First-principles data

[PBEsol] SrMg2Bi2 (No. 139): reflectivity at 589 nm = 51.73 %, refractive index n (λ = 589 nm) = 4.921, k at 589 nm = 2.391, refractive index n (λ = 193 nm) = 0.553, k at 193 nm = 1.965